Calculations on a substitutional Fe impurity at the Ir site (site 1 of 3) in La2Ir4RhGe3 [C222] (site fraction 1/12) with r2SCAN yield an a-axis length of 6.003 Å, a b lattice parameter of 6.000 Å, a unit cell dimension c of 10.31 Å, an average nearest-neighbor distance at the 4-coordinate dopant site of 2.406 Å and a per-atom volume change ΔV/V_0 of -0.629 %.
Calculations on a (010)-oriented Pd3CuGa2 surface [Ibam] (13.1 Å thin film) with HSE12s yield a computed band gap of 0.00 eV.
Calculations on a (100)-oriented Zr2N2O surface [C2/m] (9.5 Å thin film) with HSE06 yield a mean nearest-neighbor separation of 2.017 Å, a film thickness measured between the outermost atomic centers of 7.793 Å and a shortest nearest-neighbor distance of 1.903 Å.
Calculations on a neutral Ti monovacancy in a sheet of GeTiTe3 (supercell of 30 atoms) with r2SCAN yield a thickness d from the bottommost to the topmost atom of 3.858 Å, a mean outward relaxation of the nearest neighbours around the defect of 0.209 Å and a displacement d_max of the most displaced host atom of 0.239 Å.
Calculations on a substitutional Si impurity at the Al site in GaAl2BP4 [Amm2] (site fraction 1/8) with HSE06 yield a computed largest E_g near the Fermi energy of 1.505 eV and a computed electronic gap between occupied and empty levels of 0.000 eV.
With HSE06, we obtain for a thin (101)-oriented layer of Fe2Co4CGe2 (~12 Å thick ({111} of the parent cubic lattice), outermost Co replaced by Ir) a D(E) averaged from about 0.2 eV below to about 0.2 eV above E_F of 0.146 states/eV per atom, a spin polarization near E_F of 80.94 % and a maximum atom-resolved spin moment of 2.933 μB.
With r2SCAN+rVV10, we obtain for W3SeS [Cmcm] (remark: doubtful: the cell and its end members may not have kept one structure) an energy relative to the composition-weighted average of W3S2 and W3Se2 in their I4/mmm forms of 11.63 meV atom⁻¹.
With r2SCAN, we obtain for Y5Au4Al [P4/mmm] a volume of 23.2 A^3/atom.